Simulation summary

initially adsorbate-free W(110) slab with F added at an areal density of 4.7 nm⁻², recoil ejection of W from the surface, θ = 0° kick along the outward normal to W, anchored by 10 W-W and 1 W-F bonds, 1.59 Å below the highest atom, 0.85 nm² cell, 0 K
functional: r2SCAN molecular dynamics
remark: not checked against measurements; the free atom's calculated spin isn't the real one's
estimated outward kinetic energy E_k retained by the tungsten atom after ejection by a recoil of 11.67 eV: 0.69 eV
estimated outward kinetic energy E_k retained by the tungsten atom after ejection by a recoil of 13.56 eV: 2.67 eV